DFT results

alpha-B (space group R-3m), Fe on a lattice site (6-fold site), 1 in 48 by HSE => computed widest gap in the density of states around EF 1.138 eV, computed E_gap (HOMO-LUMO) 1.138 eV, net magnetic moment of the simulation cell (spin only) 1 μ_B, maximum local spin moment 0.849 μ_B; vs lab value: undoped B (β, R-3m): band gap 1.5 eV (300 K)